When RhRu3La8 (Cm) is calculated with r²SCAN, the mean Bader basin volume (La) is 35.9 Å³, the mean Bader basin volume (Ru) is 34.2 Å³ and the mean Bader basin volume (Rh) is 34.6 Å³.

We ran r²SCAN on Au2Ag2Ca (I4/mmm) and found that its calculated band gap is 0.00 eV.

We ran r²SCAN on Pd2MgY2 (P4/mbm) and found that its wavelength (dip in reflectance) is 460 nm and its reflectance (dip in reflectance) is 46 %.

When PuAlAcO6 (P312) is calculated with r2SCAN+U, the calculated band gap is 1.31 eV.

We ran r2SCAN+U+rVV10 on MnCo2KCl8 (R-3) and found that its net magnetic moment is 0.17 μB per atom.

We ran r²SCAN on Ga3V2 (P4/m) and found that its mean Bader charge (V) is 0.70 e and its mean Bader charge (Ga) is -0.47 e.

We ran r2SCAN+rVV10 on Bi2GaSe4Cl (C2/m) and found that its nearest neighbours (Ga–Se) is 2.53 Å, its nearest neighbours (Bi–Se) is 2.78 Å and its nearest neighbours (Bi–Cl) is 3.13 Å.

When SnCrRbCl6 (P312) is calculated with r2SCAN+U+rVV10, the electron mass (in the ab plane) is 18 m_e and the electron mass (along c) is 15 m_e.

When Bi2SnSr (P4/mmm) is calculated with r2SCAN+rVV10, the resistivity times mean free path along worst axis is 13.6 ×10⁻¹⁶ Ω m².

We ran r2SCAN+rVV10 shifted to the HSE06 gap on GaIn2Ag3Se6 (C2) and found that its refractive index at 589 nm (along b) is 2.85, its refractive index at 589 nm (at 5° from a) is 2.96 and its refractive index at 589 nm (nearly perpendicular to the ab plane) is 2.97.

When Al3Zn4MgY2 (P-4m2) is calculated with r²SCAN, the electrons per atom (filled shells, Y 4d) is 2.4, the band centre from the Fermi level (filled shells, Y 4d) is -1.91 eV, the electrons per atom (filled shells, Zn 3d) is 9.9, the band centre from the Fermi level (filled shells, Zn 3d) is -7.61 eV, the electrons per atom (filled shells, Al 3p) is 3.1 and the band centre from the Fermi level (filled shells, Al 3p) is -2.68 eV.

We ran r²SCAN on AuNb4C2O (P-6m2) and found that its field gradient Vzz (C) is 0.25 ×10²¹ V/m², its field gradient's asymmetry (C) is 0.00, its field gradient Vzz (O) is 1.21 ×10²¹ V/m², its field gradient's asymmetry (O) is 0.00, its quadrupole coupling size (O) is 0.750 MHz and its highest NQR line (O) is 0.225 MHz.